DFT results

trigonal Fe₃As₂ [P3̄m1] was studied in SevenNet-0 (machine-learned potential), where its elastic constant C44 equals 16.02 GPa, its Poisson's ratio ν_H in the Hill approximation equals 0.432, its speed of sound (longitudinal, polycrystalline) equals 4.120 km s⁻¹, its aggregate shear-wave velocity V_S equals 1.425 km s⁻¹ and its Θ_D (elastic) equals 201.4 K.